LAK gives CdInGaGeN4 (space group #82) (uniaxial strain ε = -2% along [100]) a m_h* (harmonic average over directions) of 0.379 m₀.